diamond cubic Si [Fd-3m], substitutional As next to N in an interstitial position, charge +1, spin 1/2, about C1 symmetry, nucleus: Si with 4 Si at 2.36 to 2.45 Å, 5.67 Å from the atom with the most spin
functional: PBEsol on HSE06 geometries
remark: this charge is never the stable one; the isotropic part lacks core polarization
isotropic HFCC of ²⁹Si: -76.4 MHz
²⁹Si anisotropic hyperfine parameter b (with A∥ = a + 2b): -6.02 MHz